r²SCAN+rVV10//rev-vdW-DF2 gives the surface reaction SiH3_ads → SiH2_ads + H_ads on single-crystal Cu(111) (remark: not checked against measurements) a reaction energy E_rxn, non-interacting separate adsorbates of -0.04 eV.